{"compound": "triclinic C17H12ClNO2", "space_group": "No. 2", "method": "r2SCAN+rVV10", "m*_DOS (electrons) [m_e]": 5.6, "conduction-band effective DOS at 300 K [cm⁻³]": 3.3e+20, "ΔE to next CB [eV]": 0.17, "m_h [m_e]": 3.7, "hole DOS effective mass [m_e]": 3.1, "valence band effective density of states N_v at 300 K [cm⁻³]": 1.4e+20}
{"compound": "LiMgPdSb", "space_group": "F-43m", "method": "DFT (r2SCAN)", "volume per atom [Å^3/atom]": 17.2}